First-principles data

A (001) slab of Pd36B7 (#5) (slab: large) was studied in DFT (r2SCAN), where its adsorption energy of H by r2SCAN equals -0.79 eV, its adsorption energy of O by r2SCAN equals 0.89 eV and its adsorption energy of H less that of O by r2SCAN equals -1.68 eV. H in an interstitial position (H_i) in Cu2BeGeS4 (#121) was studied in the study of a defect (r²SCAN, against HSE06's band edges), where its defect's formation energy in mid-gap, under the growth that favours it equals 1.94 eV. The (010) surface of Ca2TaN3 (C2/c) was studied in DFT (r2SCAN), where its ionization energy equals 2.87 eV. Within DFT (r2SCAN), TaNb2O6 (P42/mnm) is found to have a bulk modulus of 243 GPa. Li3PtCu5Sn3 (#36) was studied in DFT (r2SCAN), where its shear modulus equals 48 GPa and its Young's modulus equals 123 GPa. Within DFT (r2SCAN), Zn4GaAlAs2Se4 (C2) is found to have a binding energy of a hydrogen-like donor of 15.2 meV, an orbital radius of a hydrogen-like donor of 45.3 Å and a static permittivity that screens a point charge of 10.5. Na6(O2)2(SeO4) (#11) (NSP calculation) was studied in DFT (r2SCAN), where its volume equals 14.2 Å³/atom. Within DFT (r2SCAN), a (101) slab of MnCoP (#62) is found to have a surface energy of 1.75 J/m2.